DFT results

- Li₂TaNbS₆ (R3, no. 146), -1% (0001) biaxial strain: DFT (PBE) cell volume per atom 19.3 A^3/atom
- Be₂Cd₂SeTe₃ (R3m, no. 160): PET-MAD-S 1.6 (machine-learned potential) cell volume per atom 27.0 A^3/atom
- HgZnS₂ (P3m1, no. 156): DFT-LDA cell volume per atom 21.6 A^3/atom
- ZnAl2GeO6 (P-6m2), at 4.5 GPa: rev-vdW-DF2 cell volume per atom 10.2 A^3/atom